Relaxed structures from a DFT study of these cases:
- Ca on Ga's site with added H near the interface of Al2O3 on GaN(0001)
- Ca on Ga's site near the interface of Al2O3 on GaN(0001)

They can include metastable forms and reference structures, such as a clean host or a free molecule. Learned potentials proposed many of the starting structures, and made any amorphous part.

A periodic cell (Al52CaGa74H4N75O79, net moment 1 μB), relaxed in HSE06:
285
Lattice="11.4785 0 0 -0.4415 11.47 0 -0.3313 -0.3754 23.6772" pbc="T T T"
N 7.865 5.501 0.035
N 0.795 10.091 0.03
N 8.744 2.46 0.109
N 2.53 4.008 0.063
N 10.958 4.787 0.117
N 6.963 8.556 0.143
N 6.541 0.175 0.221
N 0.337 1.69 0.186
N 4.75 6.269 0.161
N 1.685 7.066 0.246
N 3.906 9.369 0.181
N 10.05 7.836 0.284
N 9.158 10.892 0.276
Ga 5.163 1.486 0.665
Ga 2.159 2.199 0.69
Ga 7.359 3.742 0.671
Ga 4.311 4.474 0.744
Ga 2.545 10.631 0.739
Ga 8.3 0.734 0.844
Ga 10.478 3.012 0.767
Ga 1.228 5.245 0.793
Ga 9.581 6.007 0.797
Ga 6.557 6.754 0.768
Ga 3.482 7.576 0.811
Ga 0.346 8.362 0.833
Ga 5.671 9.832 0.82
Ga 10.969 11.34 0.797
Ga 8.686 9.085 0.875
N 5.187 1.45 2.647
N 2.113 2.211 2.652
N 10.499 2.981 2.711
N 7.394 3.735 2.665
N 4.307 4.496 2.703
N 1.229 5.266 2.731
N 9.612 6.019 2.741
N 6.53 6.792 2.723
N 3.439 7.565 2.741
N 2.539 10.627 2.7
N 10.955 11.379 2.735
N 8.284 0.699 2.765
N 0.356 8.337 2.763
N 8.72 9.094 2.79
N 5.651 9.86 2.75
Ga 3.432 0.946 3.325
Ga 0.355 1.708 3.343
Ga 5.639 3.221 3.323
Ga 6.505 0.19 3.359
Ga 8.726 2.49 3.361
Ga 2.549 3.98 3.353
Ga 10.943 4.758 3.379
Ga 7.841 5.505 3.352
Ga 4.762 6.278 3.353
Ga 1.676 7.046 3.383
Ga 10.056 7.809 3.378
Ga 6.957 8.573 3.399
Ga 3.872 9.358 3.358
Ga 0.796 10.117 3.415
Ga 9.173 10.887 3.382
N 6.507 0.186 5.306
N 3.425 0.954 5.271
N 0.347 1.718 5.288
N 8.735 2.476 5.316
N 5.641 3.231 5.281
N 2.54 3.986 5.31
N 10.941 4.762 5.33
N 7.845 5.52 5.301
N 4.759 6.292 5.306
N 1.673 7.035 5.321
N 10.051 7.809 5.317
N 6.967 8.588 5.34
N 3.877 9.348 5.298
N 9.163 10.883 5.318
N 0.781 10.112 5.362
Ga 8.278 0.686 5.947
Ga 5.179 1.455 5.938
Ga 7.401 3.744 5.938
Ga 4.312 4.503 5.917
Ga 6.529 6.798 5.942
Ga 3.429 7.572 5.943
Ga 11.364 -0.055 5.969
Ga 2.102 2.201 5.958
Ga 10.505 2.975 5.964
Ga 1.226 5.262 5.98
Ga 9.605 6.032 5.956
Ga 0.339 8.3 5.982
Ga 8.749 9.096 5.962
Ga 5.634 9.87 5.95
Ga 2.571 10.641 5.957
N 2.721 10.685 7.846
N 11.246 0.064 7.863
N 8.242 0.693 7.902
N 5.186 1.489 7.886
N 2.094 2.192 7.929
N 10.491 3.006 7.926
N 7.402 3.749 7.888
N 4.309 4.518 7.866
N 9.57 6.007 7.908
N 6.535 6.815 7.891
N 3.424 7.575 7.903
N 0.305 8.127 7.88
N 8.777 9.096 7.921
N 5.672 9.872 7.902
N 1.227 5.218 7.956
Ga 6.486 0.21 8.532
Ga 8.724 2.465 8.512
Ga 5.636 3.252 8.491
Ga 2.575 3.96 8.533
Ga 7.826 5.522 8.545
Ga 4.763 6.304 8.479
Ga 6.999 8.612 8.501
Ga 3.897 9.374 8.512
Ga 9.153 10.917 8.534
Ga 3.45 0.938 8.557
Ga 0.31 1.718 8.577
Ga 10.897 4.774 8.56
Ga 1.669 7.016 8.55
Ga 10.06 7.757 8.561
Ca 0.776 10.111 8.745
N 5.623 3.258 10.422
N 4.778 6.321 10.41
N 6.998 8.663 10.442
N 6.471 0.247 10.493
N 3.381 0.91 10.546
N 8.729 2.46 10.458
N 2.599 3.968 10.505
N 10.872 4.754 10.549
N 7.805 5.528 10.515
N 10.072 7.746 10.545
N 3.837 9.378 10.485
N 9.21 10.887 10.514
N 0.334 1.65 10.618
N 1.69 7.026 10.572
Ga 7.38 3.717 11.043
Ga 1.223 5.202 11.003
Ga 5.64 9.915 11.04
Ga 8.258 0.684 11.145
Ga 10.455 2.949 11.122
Ga 4.373 4.557 11.065
Ga 6.511 6.869 11.057
Ga 3.487 7.582 11.082
Ga 8.782 9.106 11.085
N 0.792 9.995 11.075
Ga 5.141 1.529 11.156
Ga 2.118 2.213 11.201
Ga -0.159 -0.102 11.346
Ga 9.518 6.011 11.265
Ga 2.621 10.632 11.332
Ga 0.309 8.128 11.368
H 8.336 0.64 12.687
O 1.087 5.009 12.841
O 6.61 7.38 12.824
O 4.809 1.933 12.932
O 7.309 3.37 12.869
O 4.758 4.765 12.919
O 3.9 7.505 12.887
O 9.115 8.96 12.923
O 5.369 9.973 12.868
O 1.833 2.437 13.049
O 10.379 2.99 13.068
O 9.047 6.135 13.141
O -0.2 10.713 13.1
O 0.225 7.807 13.248
O 2.625 10.86 13.194
Al 5.597 3.301 13.742
Al 8.164 7.673 13.653
Al 0.492 3.563 13.782
Al 5.329 8.353 13.8
Al 8.711 2.899 13.879
Al 4.044 6.065 13.912
Al 0.846 6.325 13.983
Al 4.249 10.851 13.957
Al 10.58 9.162 14.127
Al 1.176 11.164 14.38
Al 2.823 2.412 14.546
O 8.631 1.326 14.742
O -0.3 5.203 14.838
O 2.453 6.172 14.762
O 6.993 8.609 14.844
Al 9.337 5.73 14.923
O 5.503 0.487 15.029
O 4.116 3.578 15.015
O 5.109 6.846 15.05
O 4.318 9.398 14.989
O 0.384 0.789 15.149
O 9.654 7.63 15.117
O 6.644 2.978 15.227
O 8.96 4.013 15.177
O 9.449 10.252 15.212
O 2.984 0.789 15.304
O 0.71 9.637 15.255
Al 10.119 0.512 15.375
O 1.335 3.147 15.353
Al 7.006 1.18 15.594
O 7.54 5.941 15.673
Al 7.971 9.634 15.937
Al 6.514 7.318 16.125
Al 7.46 4.219 16.292
Al 4.475 0.852 16.526
Al 2.438 6.49 16.505
O 7.253 11.089 16.54
Al 0.62 1.973 16.634
Al -0.15 5.066 16.639
Al 4.346 3.955 16.742
Al 4.088 9.152 16.675
O 10.315 1.465 16.828
O 0.752 6.516 16.849
O 2.599 8.217 16.829
Al 0.978 9.072 16.901
O 9.739 5.821 16.961
Al 9.616 7.603 17.039
O 7.971 8.276 17.083
O 6.147 1.431 17.21
O 3.822 2.376 17.333
O 5.924 4.518 17.378
O 3.229 5.214 17.419
O 5.335 8.039 17.353
O 10.765 8.895 17.443
O 0.011 3.561 17.513
O 3.977 10.748 17.461
O 8.507 3.82 17.773
Al 9.552 2.456 18.032
Al 7.148 0.352 18.068
O 1.47 1.371 18.104
O 1.55 9.843 18.474
O 8.495 1.173 18.747
Al 9.067 5.352 18.701
Al 3.357 2.341 19.039
O 9.696 7.211 18.997
Al 5.072 7.677 19.072
Al 10.273 9.308 19.126
Al 1.529 -0.023 19.196
Al 5.904 4.647 19.208
O 5.906 10.786 19.243
O -0.634 11.017 19.322
Al 0.318 3.46 19.38
O 2.149 3.671 19.363
O 10.716 4.958 19.44
Al 2.928 5.324 19.376
O 4.65 6.01 19.419
O 1.668 6.643 19.444
O 3.742 8.809 19.413
O 8.68 10.118 19.353
Al 4.088 10.648 19.36
O 10.555 2.199 19.5
O 3.392 0.6 19.589
Al 9.859 0.501 19.681
O 4.84 3.279 19.695
O 7.545 5.207 19.708
Al 1.938 8.445 19.654
Al -0.2 6.663 19.817
O 6.497 8.097 19.94
Al 7.114 9.687 19.869
O 0.11 8.494 20.08
O 1.584 -0.284 21.128
O 0.537 3.626 21.302
O 3.049 5.141 21.296
O 3.973 10.619 21.312
O 9.318 0.63 21.409
O 6.74 2.096 21.351
O 3.404 2.285 21.521
O 5.813 4.785 21.533
O 2.038 8.651 21.466
Al 5.256 2.952 21.579
O 8.966 3.859 21.582
O 10.777 6.314 21.551
O 7.243 9.759 21.634
Al 3.162 0.453 21.673
Al 7.609 5.135 21.661
O 8.023 6.925 21.724
O 4.827 7.647 21.735
O 10.027 9.264 21.732
Al 0.477 9.597 21.766
Al 8.351 2.138 21.905
Al 2.237 3.647 21.853
Al 10.61 4.518 21.917
Al 6.632 8.07 21.89
Al 4.481 5.9 21.982
Al 3.661 9.006 22.009
Al 9.63 7.527 22.14
Al 8.765 10.478 22.138
H -0.021 1.292 22.844
H 6.248 -0.232 22.88
H 1.347 6.719 22.906
N 3.095 0.515 23.64
N 5.26 2.871 23.642

A periodic cell (Al52CaGa74H4N75O79, charge -1), relaxed in HSE06:
285
Lattice="11.4785 0 0 -0.4415 11.47 0 -0.3313 -0.3754 23.6772" pbc="T T T"
N 7.862 5.5 0.032
N 0.793 10.089 0.029
N 8.741 2.459 0.103
N 2.527 4.008 0.063
N 10.955 4.787 0.108
N 6.962 8.555 0.14
N 6.54 0.174 0.217
N 0.335 1.688 0.183
N 4.75 6.267 0.159
N 1.683 7.065 0.245
N 3.905 9.367 0.18
N 10.048 7.834 0.282
N 9.156 10.891 0.274
Ga 5.162 1.485 0.665
Ga 2.158 2.199 0.689
Ga 7.356 3.741 0.67
Ga 4.31 4.472 0.744
Ga 2.543 10.628 0.741
Ga 8.299 0.734 0.842
Ga 10.475 3.013 0.762
Ga 1.224 5.243 0.791
Ga 9.579 6.004 0.793
Ga 6.556 6.752 0.767
Ga 3.482 7.573 0.809
Ga 0.344 8.361 0.834
Ga 5.671 9.832 0.818
Ga 10.967 11.338 0.797
Ga 8.684 9.084 0.872
N 5.189 1.448 2.645
N 2.115 2.21 2.648
N 10.499 2.981 2.705
N 7.396 3.733 2.663
N 4.308 4.493 2.701
N 1.228 5.262 2.726
N 9.613 6.015 2.735
N 6.532 6.79 2.721
N 3.442 7.561 2.735
N 5.655 9.859 2.746
N 2.54 10.624 2.7
N 10.956 11.377 2.734
N 8.285 0.699 2.761
N 0.357 8.335 2.763
N 8.72 9.092 2.784
Ga 3.434 0.946 3.324
Ga 0.356 1.709 3.341
Ga 5.641 3.219 3.327
Ga 6.506 0.189 3.363
Ga 8.728 2.488 3.365
Ga 2.55 3.978 3.356
Ga 10.943 4.755 3.383
Ga 7.842 5.502 3.355
Ga 4.765 6.275 3.355
Ga 1.68 7.041 3.38
Ga 10.054 7.805 3.376
Ga 6.959 8.571 3.402
Ga 3.876 9.354 3.356
Ga 0.797 10.116 3.422
Ga 9.172 10.885 3.381
N 6.511 0.184 5.306
N 3.431 0.958 5.263
N 0.352 1.722 5.279
N 8.741 2.473 5.316
N 5.646 3.229 5.281
N 2.546 3.983 5.309
N 10.945 4.76 5.33
N 7.849 5.516 5.3
N 4.765 6.288 5.304
N 1.683 7.027 5.31
N 10.048 7.804 5.307
N 6.972 8.585 5.338
N 3.886 9.341 5.288
N 9.161 10.88 5.309
N 0.785 10.11 5.37
Ga 5.183 1.453 5.946
Ga 7.407 3.74 5.946
Ga 4.317 4.5 5.925
Ga 6.534 6.796 5.948
Ga 3.434 7.569 5.947
Ga 2.59 10.642 5.95
Ga 11.358 -0.046 5.964
Ga 8.283 0.683 5.959
Ga 2.106 2.197 5.966
Ga 10.511 2.973 5.976
Ga 1.231 5.258 5.988
Ga 9.609 6.029 5.965
Ga 0.34 8.28 5.971
Ga 8.754 9.095 5.969
Ga 5.64 9.867 5.957
N 11.219 0.095 7.841
N 2.776 10.696 7.824
N 8.246 0.692 7.906
N 5.198 1.493 7.888
N 2.1 2.184 7.929
N 10.499 3.007 7.931
N 7.41 3.747 7.892
N 4.316 4.515 7.869
N 9.571 6.001 7.91
N 6.542 6.813 7.892
N 3.431 7.573 7.898
N 0.3 8.072 7.852
N 8.788 9.096 7.92
N 5.688 9.868 7.9
N 1.236 5.207 7.956
Ga 6.493 0.208 8.541
Ga 8.734 2.462 8.523
Ga 5.646 3.251 8.502
Ga 2.581 3.951 8.543
Ga 4.769 6.304 8.485
Ga 7.011 8.611 8.511
Ga 3.911 9.372 8.524
Ga 3.462 0.938 8.571
Ga 0.317 1.711 8.606
Ga 10.903 4.772 8.57
Ga 7.831 5.52 8.555
Ga 1.677 7.009 8.561
Ga 10.066 7.752 8.573
Ca 0.783 10.102 8.613
Ga 9.162 10.919 8.559
N 5.636 3.256 10.431
N 4.789 6.317 10.413
N 7.006 8.662 10.448
N 6.488 0.245 10.496
N 3.4 0.914 10.547
N 8.741 2.459 10.466
N 2.606 3.964 10.512
N 7.814 5.528 10.522
N 10.079 7.745 10.545
N 3.862 9.375 10.483
N 9.229 10.89 10.526
N 0.345 1.635 10.629
N 10.878 4.746 10.554
N 1.703 7.014 10.566
N 0.816 9.991 10.857
Ga 1.228 5.207 11.005
Ga 5.642 9.917 11.047
Ga 10.476 2.928 11.13
Ga 7.394 3.716 11.05
Ga 4.379 4.554 11.068
Ga 6.52 6.871 11.065
Ga 3.492 7.586 11.074
Ga 8.796 9.11 11.083
Ga 8.286 0.673 11.153
Ga 5.149 1.518 11.159
Ga 2.122 2.201 11.206
Ga 9.536 6.02 11.265
Ga 0.35 8.221 11.309
Ga 2.548 10.602 11.274
Ga -0.506 11.267 11.367
H 8.316 0.663 12.697
O 1.088 5.029 12.844
O 6.604 7.386 12.835
O 4.829 1.927 12.937
O 7.321 3.38 12.88
O 4.758 4.767 12.925
O 3.898 7.503 12.883
O 9.094 8.978 12.929
O 5.357 9.982 12.875
O 1.837 2.457 13.062
O 10.39 3.001 13.082
O 9.036 6.14 13.138
O 0.214 7.848 13.225
O -0.311 10.798 13.213
O 2.587 10.871 13.169
Al 5.603 3.302 13.739
Al 8.163 7.685 13.659
Al 0.5 3.587 13.784
Al 5.315 8.366 13.798
Al 8.724 2.896 13.884
Al 4.032 6.069 13.912
Al 4.209 10.869 13.94
Al 0.831 6.369 13.957
Al 10.576 9.232 14.089
Al 1.138 11.166 14.356
Al 2.813 2.422 14.563
O 8.65 1.325 14.761
O -0.306 5.236 14.834
O 2.434 6.196 14.761
Al 9.328 5.736 14.911
O 6.977 8.613 14.858
O 5.514 0.47 15.024
O 4.114 3.588 15.016
O 4.284 9.405 14.979
O 5.092 6.849 15.058
O 9.623 7.619 15.12
O 0.429 0.801 15.243
O 6.645 2.974 15.23
O 8.965 4.017 15.184
O 3.01 0.797 15.295
O 0.721 9.644 15.265
O 9.444 10.244 15.263
Al 10.154 0.503 15.373
O 1.328 3.175 15.372
Al 7.012 1.171 15.589
O 7.527 5.935 15.682
Al 7.957 9.634 15.953
Al 6.502 7.317 16.122
Al 7.458 4.216 16.294
Al 4.479 0.851 16.508
Al 2.426 6.489 16.506
Al -0.161 5.061 16.628
O 7.23 11.083 16.554
Al 0.613 1.987 16.662
Al 4.345 3.958 16.741
Al 4.074 9.155 16.663
O 10.307 1.455 16.849
O 0.753 6.487 16.892
O 2.588 8.214 16.852
Al 0.977 9.094 16.903
O 9.734 5.822 16.98
Al 9.609 7.605 17.021
O 7.963 8.273 17.099
O 6.139 1.438 17.206
O 3.813 2.376 17.322
O 5.92 4.514 17.384
O 3.233 5.219 17.422
O 5.325 8.047 17.352
O -0.012 3.564 17.525
O 10.772 8.881 17.45
O 3.973 10.75 17.461
O 8.497 3.82 17.781
Al 9.537 2.454 18.037
Al 7.131 0.358 18.07
O 1.48 1.419 18.165
O 1.551 9.858 18.483
Al 9.062 5.356 18.704
O 8.478 1.174 18.758
Al 3.305 2.331 19.009
O 9.694 7.218 19.018
Al 5.067 7.68 19.066
Al 10.266 9.296 19.125
Al 1.522 -0.018 19.218
Al 5.892 4.642 19.209
O 5.898 10.789 19.25
O -0.64 11.015 19.316
Al 0.306 3.456 19.386
O 2.133 3.688 19.366
Al 2.925 5.327 19.375
O 4.646 6.015 19.425
O 3.74 8.811 19.423
O 8.677 10.117 19.359
Al 4.08 10.649 19.355
O 10.539 2.198 19.509
O 10.701 4.954 19.47
O 1.668 6.647 19.46
O 3.389 0.6 19.6
Al 9.849 0.495 19.677
O 4.811 3.28 19.691
O 7.536 5.207 19.711
Al 1.937 8.449 19.654
Al -0.2 6.664 19.819
O 6.49 8.098 19.94
Al 7.107 9.688 19.866
O 0.112 8.501 20.086
O 1.576 -0.281 21.137
O 6.732 2.099 21.344
O 0.532 3.614 21.308
O 3.045 5.142 21.301
O 3.971 10.621 21.317
O 9.31 0.627 21.408
O 3.396 2.283 21.534
O 5.807 4.781 21.53
O 2.037 8.654 21.469
Al 5.242 2.949 21.566
O 8.959 3.859 21.581
O 10.784 6.32 21.558
O 7.239 9.757 21.632
Al 3.161 0.454 21.675
Al 7.602 5.133 21.657
O 8.02 6.923 21.722
O 4.825 7.646 21.738
O 10.022 9.263 21.733
Al 0.473 9.593 21.766
Al 8.344 2.137 21.899
Al 2.233 3.646 21.854
Al 10.606 4.519 21.904
Al 6.629 8.069 21.887
Al 4.478 5.899 21.979
Al 3.661 9.006 22.007
Al 9.628 7.526 22.138
Al 8.761 10.476 22.137
H -0.022 1.29 22.841
H 6.245 -0.233 22.876
H 1.343 6.719 22.905
N 3.093 0.513 23.642
N 5.258 2.869 23.64

A periodic cell (Al52CaGa74H5N75O79), relaxed in r2SCAN:
286
Lattice="11.4785 0 0 -0.4415 11.47 0 -0.3313 -0.3754 23.6772" pbc="T T T"
N 7.86 5.502 0.029
N 0.793 10.091 0.027
N 8.737 2.464 0.096
N 2.526 4.014 0.054
N 10.951 4.792 0.104
N 6.964 8.554 0.137
N 6.54 0.176 0.206
N 0.332 1.693 0.168
N 4.751 6.266 0.161
N 1.683 7.067 0.236
N 3.906 9.367 0.183
N 10.046 7.837 0.284
N 9.153 10.894 0.275
Ga 5.163 1.488 0.649
Ga 2.155 2.205 0.669
Ga 10.471 3.018 0.749
Ga 7.353 3.744 0.663
Ga 4.309 4.47 0.737
Ga 2.544 10.63 0.731
Ga 8.297 0.74 0.832
Ga 1.222 5.246 0.78
Ga 9.576 6.007 0.79
Ga 6.556 6.753 0.764
Ga 3.481 7.57 0.799
Ga 0.343 8.36 0.824
Ga 5.676 9.833 0.804
Ga 10.966 11.343 0.782
Ga 8.684 9.086 0.87
N 5.193 1.451 2.635
N 2.111 2.218 2.635
N 10.497 2.987 2.696
N 7.395 3.737 2.661
N 4.307 4.493 2.7
N 1.227 5.269 2.722
N 9.612 6.021 2.738
N 6.532 6.791 2.722
N 3.441 7.558 2.731
N 5.663 9.861 2.737
N 2.543 10.627 2.7
N 10.953 11.384 2.723
N 8.282 0.704 2.755
N 0.358 8.337 2.758
N 8.724 9.093 2.786
Ga 6.507 0.191 3.347
Ga 3.435 0.962 3.287
Ga 0.352 1.718 3.322
Ga 5.642 3.221 3.318
Ga 2.546 3.985 3.344
Ga 4.766 6.273 3.346
Ga 3.888 9.347 3.323
Ga 8.727 2.493 3.354
Ga 10.943 4.76 3.373
Ga 7.843 5.504 3.35
Ga 1.678 7.046 3.376
Ga 10.059 7.808 3.373
Ga 6.964 8.57 3.392
Ga 0.788 10.12 3.392
Ga 9.168 10.89 3.366
N 3.432 0.979 5.246
N 6.508 0.184 5.298
N 0.347 1.732 5.264
N 8.739 2.477 5.311
N 5.645 3.227 5.282
N 2.54 3.989 5.306
N 10.945 4.767 5.325
N 7.852 5.518 5.301
N 4.766 6.287 5.302
N 1.681 7.041 5.317
N 10.063 7.814 5.315
N 6.979 8.583 5.335
N 3.901 9.338 5.268
N 9.158 10.883 5.298
N 0.792 10.128 5.351
Ga 2.607 10.661 5.793
Ga 11.351 -0.033 5.94
Ga 8.281 0.689 5.943
Ga 5.187 1.455 5.929
Ga 2.091 2.209 5.946
Ga 7.406 3.743 5.94
Ga 4.313 4.498 5.915
Ga 6.537 6.794 5.943
Ga 3.44 7.563 5.936
Ga 5.655 9.865 5.939
Ga 10.505 2.983 5.965
Ga 1.227 5.267 5.983
Ga 9.612 6.035 5.958
Ga 0.348 8.306 5.978
Ga 8.76 9.1 5.959
H 2.071 9.793 7.666
N 11.158 0.146 7.804
N 2.726 10.569 7.771
N 8.211 0.705 7.895
N 5.124 1.426 7.884
N 2.071 2.17 7.92
N 10.479 3.032 7.925
N 7.385 3.736 7.89
N 4.305 4.494 7.863
N 9.577 6.02 7.908
N 6.543 6.809 7.89
N 3.441 7.564 7.896
N 0.346 8.18 7.884
N 8.796 9.104 7.917
N 5.698 9.865 7.891
N 1.23 5.227 7.957
Ga 6.48 0.202 8.55
Ga 8.721 2.467 8.523
Ga 5.619 3.216 8.495
Ga 2.567 3.953 8.541
Ga 4.775 6.277 8.484
Ga 7.028 8.598 8.513
Ga 9.115 10.939 8.545
Ga 3.393 0.934 8.59
Ga 0.275 1.738 8.601
Ga 10.898 4.785 8.579
Ga 7.831 5.514 8.555
Ga 1.678 7.028 8.579
Ga 10.082 7.761 8.574
Ga 4.001 9.299 8.563
Ca 0.535 10.198 8.839
N 5.627 3.23 10.42
N 4.791 6.302 10.41
N 7.013 8.651 10.448
N 6.487 0.233 10.497
N 3.38 0.872 10.537
N 8.74 2.441 10.466
N 2.603 3.944 10.507
N 7.815 5.515 10.521
N 10.091 7.739 10.546
N 3.87 9.361 10.49
N 9.252 10.878 10.517
N 0.338 1.614 10.627
N 10.879 4.737 10.558
N 1.705 7.006 10.578
Ga 7.39 3.7 11.046
Ga 1.23 5.194 11.014
N 0.811 9.973 10.987
Ga 10.472 2.921 11.139
Ga 4.379 4.536 11.065
Ga 6.522 6.856 11.075
Ga 3.495 7.564 11.09
Ga 8.804 9.101 11.094
Ga 5.66 9.906 11.068
Ga 8.29 0.658 11.164
Ga 5.142 1.498 11.161
Ga 2.112 2.185 11.21
Ga 9.536 6.009 11.277
Ga 2.555 10.571 11.322
Ga 0.35 8.188 11.363
Ga -0.524 11.275 11.461
H 8.319 0.596 12.699
O 1.099 5.018 12.849
O 6.608 7.383 12.838
O 4.801 1.919 12.931
O 7.319 3.35 12.87
O 4.779 4.761 12.91
O 3.905 7.5 12.891
O 9.101 8.979 12.936
O 5.364 9.984 12.882
O 1.829 2.429 13.055
O 10.39 2.988 13.083
O 9.043 6.133 13.14
O 2.595 10.861 13.19
O 0.21 7.829 13.251
O -0.344 10.829 13.281
Al 5.605 3.289 13.74
Al 8.167 7.683 13.671
Al 0.499 3.582 13.795
Al 5.321 8.365 13.813
Al 8.723 2.889 13.894
Al 4.047 6.053 13.913
Al 0.845 6.355 13.977
Al 4.219 10.876 13.957
Al 10.57 9.219 14.138
Al 1.151 11.158 14.405
Al 2.825 2.407 14.55
O 8.657 1.312 14.756
O -0.295 5.218 14.842
O 2.454 6.177 14.758
Al 9.34 5.729 14.919
O 6.977 8.614 14.864
O 5.528 0.484 15.027
O 4.122 3.587 15
O 4.297 9.409 14.988
O 5.098 6.838 15.065
O 9.628 7.623 15.121
O 6.655 2.972 15.222
O 8.967 4.013 15.185
O 0.453 0.78 15.31
O 3.029 0.782 15.29
O 0.722 9.611 15.268
O 9.438 10.244 15.297
Al 10.169 0.506 15.391
O 1.35 3.161 15.359
Al 7.025 1.173 15.601
O 7.539 5.94 15.674
Al 7.942 9.641 15.974
Al 6.505 7.311 16.137
Al 7.452 4.221 16.289
Al 4.487 0.862 16.516
Al 2.452 6.51 16.496
Al -0.132 5.106 16.643
O 7.215 11.088 16.575
Al 0.624 2.018 16.681
Al 4.33 3.966 16.731
Al 4.092 9.173 16.676
O 10.297 1.521 16.837
O 0.753 6.581 16.824
O 2.623 8.222 16.858
Al 0.975 9.035 16.907
O 9.748 5.83 16.984
Al 9.604 7.613 17.033
O 7.955 8.269 17.109
O 6.14 1.464 17.216
O 3.801 2.384 17.309
O 5.909 4.529 17.366
O 3.209 5.217 17.417
O 5.334 8.053 17.357
O 0.067 3.616 17.53
O 10.759 8.89 17.454
O 3.986 10.766 17.471
O 8.485 3.836 17.781
Al 7.11 0.369 18.089
Al 9.491 2.454 18.052
O 1.491 1.438 18.186
O 1.551 9.848 18.477
Al 9.056 5.369 18.71
O 8.464 1.175 18.775
Al 3.289 2.327 18.998
O 9.685 7.224 19.027
Al 5.07 7.678 19.069
Al 10.264 9.308 19.127
Al 1.527 -0.023 19.212
Al 5.886 4.641 19.196
O 5.895 10.791 19.267
O -0.637 11.028 19.304
Al 0.308 3.466 19.386
O 2.14 3.693 19.39
Al 2.918 5.335 19.375
O 4.64 6.013 19.417
O 1.654 6.649 19.439
O 3.744 8.812 19.431
O 8.676 10.126 19.356
Al 4.084 10.651 19.37
O 10.53 2.213 19.494
O 10.693 4.96 19.479
O 3.393 0.598 19.604
Al 9.853 0.502 19.68
O 4.812 3.273 19.677
O 7.524 5.216 19.707
Al 1.939 8.449 19.655
Al -0.207 6.673 19.832
O 6.5 8.092 19.937
Al 7.11 9.686 19.864
O 0.11 8.509 20.089
O 1.575 -0.284 21.135
O 6.727 2.08 21.334
O 0.523 3.607 21.31
O 3.032 5.161 21.303
O 3.974 10.621 21.327
O 9.321 0.633 21.41
O 3.398 2.287 21.536
Al 5.239 2.942 21.549
O 5.8 4.776 21.529
O 2.038 8.645 21.473
O 8.951 3.86 21.571
Al 7.596 5.136 21.648
O 10.79 6.327 21.569
O 7.236 9.76 21.633
Al 3.161 0.458 21.669
O 8.022 6.922 21.721
O 4.829 7.644 21.738
O 10.018 9.268 21.734
Al 2.229 3.652 21.838
Al 0.472 9.589 21.762
Al 8.342 2.136 21.888
Al 10.6 4.521 21.897
Al 6.631 8.068 21.882
Al 4.476 5.9 21.98
Al 3.663 9.002 22.007
Al 9.626 7.531 22.139
Al 8.758 10.482 22.136
H -0.027 1.296 22.825
H 6.245 -0.228 22.862
H 1.345 6.72 22.893
N 3.091 0.514 23.639
N 5.259 2.871 23.633
